Simulation summary

PBEsol on HSE06 geometries gives a Li_i-Fe_Ga pair in wurtzite GaN (charge +1, spin 5/2, about Cs symmetry, nucleus: Ga with 4 N at 1.94 to 1.95 Å, 3.19 Å from the atom with the most spin) a quadrupole coupling eQVzz/h of ⁶⁹Ga of -1.28 MHz and a net spin on the atom (in its Voronoi cell) of 0.014 electrons.